At the transition-state theory on r²SCAN+rVV10 level, the reaction HfCp(NMe2)3 → Hf(C5H5)(NMe2)2* + NMe2* (HfCp(NMe2)3 = (cyclopentadienyl)tris(dimethylamido)hafnium) at a full inhibitor layer of methanethiol (bound by MeSH → CH3S* + ½ H2; 8.1 per nm²) on bare W(110) (1.48 nm² cell, gas at 10 Pa) (remark: not checked against measurements; a surface atom is drawn up, over an unknown barrier; from a constrained structure, not a true saddle; with estimated vibrations) shows a log10(A / s⁻¹) for the reaction from the adsorbed state at 250 °C of 8.2 and a log10 of the first-order rate constant for reaction of the adsorbed species, in s⁻¹, at 250 °C of -46.7.

According to transition-state theory on r²SCAN+rVV10, the reaction [C6H5N]H* + Ru(EtCp)(dmpd) → [C6H5N]Ru(EtCp)* + Hdmpd (Ru(EtCp)(dmpd) = (2,4-dimethylpentadienyl)(ethylcyclopentadienyl)ruthenium) at a full inhibitor layer of aniline (bound by aniline → C6H6N* + ½ H2; 1.9 per nm²) on clean ruthenium (0001) surface (cell footprint 1.57 nm², gas pressure set to 10 Pa) (remark: not checked against measurements; with estimated vibrations) has a log10(A / s⁻¹) for the reaction from the adsorbed state at 250 °C of 14.0 and a log10 of the first-order rate constant for reaction of the adsorbed species, in s⁻¹, at 250 °C of -4.3.

According to transition-state theory on r²SCAN+rVV10, the reaction N-H* + Ru(cymene)(chd) → N-Ru(cymene)(chd·H)* (Ru(cymene)(chd) = (1,3-cyclohexadiene)(p-cymene)ruthenium) at a full inhibitor layer of acetylacetone (enol) (bound by Hacac + NH2* → C5H7O2* + NH3; 3.4 per nm²), less one molecule per cell, on amorphous Si3N4 with 4.3×10¹⁴ cm⁻² NH2 and 4.3×10¹⁴ cm⁻² NH (cell footprint 1.16 nm², gas pressure set to 10 Pa) (remark: not checked against measurements; a higher saddle may lie on the way; a spectator ligand has slipped on or left its metal; crowded by its periodic images; from a constrained structure, not a true saddle; its edge-sharing tetrahedra may be unusually reactive; one patch of a glass that a learned potential made; the slab has a lower form; with estimated vibrations) has a log10(A / s⁻¹) for the reaction from the adsorbed state at 250 °C of 14.2 and a log10 of the first-order rate constant for reaction of the adsorbed species, in s⁻¹, at 250 °C of -31.3.